Calculated properties

diffusion of the pair of substitutional S and a vacancy on Cu sites along the (101)[010] symmetric tilt grain boundary in θ-CuAl2 / RPBE (remark: not checked against measurements; the defect's lowest form includes an antisite, and might come apart; a lower structure of the clean boundary exists) / defect segregation energy with respect to bulk CuAl2 (negative = bound): -0.71 eV